First-principles data

At the PET-MAD-S 1.6 (machine-learned potential) level, ordered Sc₀.₅Ga₀.₅N (space group #156) (-4.5% uniaxial strain along [1-100], other dimensions held) (remark: without LO-TO splitting) shows a highest Γ-point phonon frequency of 683 cm⁻¹.
At the DFT-r2SCAN level, Al₂PtRu₃Ti₂ (space group #123) shows a volume of 14.1 Å³/atom.
According to DFT-PBEsol, HfRuTi₂ (space group #123) has a bulk resistivity at room temperature of 24.0 micro-ohm cm.
According to HISS, HfS₂Sn (space group #166) has a volume of 23.7 Å³/atom.
According to AM05, CuSiSr (space group #109) has a calculated band gap E_g of 0.00 eV.
At the DFT (LDA) level, FeSi-type ruthenium monosilicide (-3% biaxial strain in the (111) plane) shows a strain energy of 37.28 meV atom⁻¹ and a half-trace of the in-plane stress tensor (compression negative) of -15.67 GPa.
At the DFT-HSE06 level, TaW4 (space group R-3m) (-1% biaxial strain in the (11-20) plane) shows a volume of 16.0 Å³/atom.
According to DFT-PBEsol, BiGaMg₂O₆ (space group #146) (-4.5% biaxial strain in the (10-10) plane, other dimensions held) (remark: without LO-TO splitting) has a highest Γ-point phonon frequency of 699 cm⁻¹.
At the DFT-PBEsol level, InAl5N4Sb2 (space group R3) shows a calculated band gap E_g of 0.00 eV.
According to PET-MAD-S 1.6 (machine-learned potential), AlMoN₂Ta₂ (space group #129) has an elastic stiffness coefficient c44 of 129.0 GPa, a Voigt-Reuss-Hill Poisson ratio ν_VRH of 0.284, a polycrystalline longitudinal sound velocity of 5.746 km s⁻¹, a speed of sound (shear waves, polycrystal) of 3.154 km s⁻¹ and a Debye temperature Θ_D from the average sound velocity of 454.3 K.
According to DFT (LDA), Tl2SBr6 (space group Fm-3m) (remark: doubtful) has a hole effective mass (harmonic mean over directions) of 0.883 m₀.
At the HISS level, HfN₃TiV (space group #156) shows a polycrystalline shear modulus in the Voigt-Reuss-Hill approximation of 61.04 GPa, a Young's modulus E in the Hill approximation of 170.1 GPa, an elastic stiffness coefficient c11 of 370.6 GPa, an elastic stiffness coefficient c12 of 356.7 GPa, an elastic stiffness coefficient c13 of 128.2 GPa and an elastic stiffness coefficient c33 of 438.3 GPa.
At the DFT-PBEsol level, CuMgZn₂ (space group #119) (on the lattice of MgAgZn2) shows an electronic DOS in a window of about ±0.2 eV centered on the Fermi energy of 0.274 states/eV per atom, a ⟨v_F⟩ of 10.33 10⁵ m/s, an intraband plasma frequency ω_p (isotropic average) of 7.628 eV, a basal-plane Drude plasma energy ħω_p of 7.829 eV, an ω_p ∥ c of 7.209 eV and a ρ_0λ averaged over transport directions of 10.00 10⁻¹⁶ Ω m².
At the PET-OMat-S (machine-learned potential) level, Al5P4As (space group I-4m2) (at 4 GPa) shows a direction-averaged lattice contribution to the thermal conductivity at 300 K of 41.21 W/(m·K), a lattice contribution to the thermal conductivity normal to the c axis at 300 K of 48.38 W/(m·K) and a mean κ_lat of the monoisotopic crystal at T = 300 K of 41.21 W/(m·K).
At the DFT-PBEsol level, CsGaH₆LiRb (space group #156) shows a min. optical phonon freq. at Γ (imag. as negative) of 56.72 cm⁻¹, a direction-averaged optical dielectric constant of 3.840 and a directionally averaged long-wavelength refractive index of 1.960.
At the DFT (LDA) level, ordered In₀.₂₅Al₀.₇₅N (space group #156) shows a volume of 11.4 Å³/atom.